Simulation summary

Formula & Case & Functional & Remark & Initial-state O 1s core-level binding energy shift relative to the O average in the defect-free film [eV] & Initial-state O 1s core-level shift (CLS) from the same atom's binding energy in the pristine structure [eV] \\
\hline
amorphous oxide with a metal composition of In:Ga:Zn = 1:4:1 & O atom (neighbours Ga at 1.84 Å (which has 4 O), Ga at 1.87 Å (4 O), Ga at 1.88 Å (4 O); 2.55 Å from the defect) at an O vacancy (charge 0; the missing O was bonded to 3 Ga; nearest metals Ga at 1.4 Å, Ga at 1.7 Å, Ga at 2.4 Å, Ga at 3.5 Å and In at 3.6 Å) & r2SCAN meta-GGA & not checked against measurements; a learned potential made the glass; with the core hole its sign may differ & 0.81 & 0.43 \\
In-Ga-O in the amorphous phase (In:Ga at. ratio 1:2) & O atom (bonded to 3 In and 1 Ga; 2.88 Å from the defect) at an O vacancy (charge +2; the missing O was bonded to 2 Ga; nearest metals Ga at 2.2 Å, Ga at 2.7 Å, Ga at 2.9 Å, In at 3.4 Å and In at 3.5 Å) & r2SCAN meta-GGA & not checked against measurements; a learned potential made the glass; without the cell's charged background, about 0.2 eV higher per unit of positive charge; with the core hole its sign may differ & 0.66 & 0.08 \\